## Sr6ScAl(BO3)6 in R-3, at 300 K
DFT-r2SCAN results
frequency at 50% cumulative lattice thermal conductivity for 100 nm grains: 63 cm⁻¹
frequency at 90% cumulative lattice thermal conductivity for 100 nm grains: 205 cm⁻¹

## tetragonal zinc manganite (ZnMn2O4) in I41/amd, T = 300 K
r2SCAN+U results
frequency at 50% cumulative lattice thermal conductivity for 100 nm grains: 97 cm⁻¹
frequency at 90% cumulative lattice thermal conductivity for 100 nm grains: 330 cm⁻¹

## orthorhombic rubidium pentasulfide (Rb2S5) in P212121, T = 300 K
r2SCAN+rVV10 results
frequency at 50% cumulative lattice thermal conductivity for 100 nm grains: 28 cm⁻¹
frequency at 90% cumulative lattice thermal conductivity for 100 nm grains: 66 cm⁻¹

## monoclinic Na2Ba2B10O19H2 in C2, T = 600 K
DFT-r2SCAN results
frequency at 50% cumulative lattice thermal conductivity for 100 nm grains: 69 cm⁻¹
frequency at 90% cumulative lattice thermal conductivity for 100 nm grains: 574 cm⁻¹

## tetragonal ZnSrAsF in P4/nmm, T = 300 K
DFT-r2SCAN results
frequency at 50% cumulative lattice thermal conductivity for 100 nm grains: 68 cm⁻¹
frequency at 90% cumulative lattice thermal conductivity for 100 nm grains: 228 cm⁻¹

## monoclinic Ga2Sr3N4 in C2/c, T = 300 K
DFT-r2SCAN results
frequency at 50% cumulative lattice thermal conductivity for 100 nm grains: 66 cm⁻¹
frequency at 90% cumulative lattice thermal conductivity for 100 nm grains: 189 cm⁻¹

## stillwellite-type barium borophosphate, T = 600 K
DFT-r2SCAN results
frequency at 50% cumulative lattice thermal conductivity for 100 nm grains: 136 cm⁻¹
frequency at 90% cumulative lattice thermal conductivity for 100 nm grains: 713 cm⁻¹

## monoclinic SnMnCu2Se2S2 in C2, T = 300 K
DFT-r2SCAN results
frequency at 50% cumulative lattice thermal conductivity for 100 nm grains: 41 cm⁻¹
frequency at 90% cumulative lattice thermal conductivity for 100 nm grains: 82 cm⁻¹